First-principles data

Crystal	Case	Theory	Remark	Result
H-covered GaN(0001) surface	reaction H(g) + H* → H2(g) (abstraction by a radical) at a surface Ga atom, fractional H surface coverage 0.75, slab supercell with 1.05 nm² surface area per side	rev-vdW-DF2//r²SCAN+rVV10	not checked against measurements	reaction energy (from the separated reactants to the separated products) -1.27 eV; reaction energy (from the separated reactants to the adsorbed products, before desorption) -1.43 eV; desorption energy of the gaseous product 0.17 eV
decomposition of surface-bound CH3CH(CH3)OH to surface-bound CH3CH(CH2)OH and hydrogen adatom on Cu(111)	-	optB88-vdW//rev-vdW-DF2	not checked against measurements	reaction energy (each species adsorbed separately) 0.88 eV
(0001) surface of ruthenium carrying 4.0 F per nm² on the terrace	etch step *RuO2 + *F → RuO2F(g) (the Ru is an adatom, and takes F from the terrace), 1.01 nm² supercell	rev-vdW-DF2//r²SCAN+rVV10	not checked against measurements	reaction energy (to the adsorbed product in its lowest form found) -0.31 eV
reaction Mo(CH3NCH2)(N(CH3)2)3* → Mo(N(CH3)2)3* + CH3NCH2* on Si-terminated Mo3Si(110)	-	RPBE//rev-vdW-DF2	this method puts whole depositions too far uphill	reaction energy (each species adsorbed separately) -1.14 eV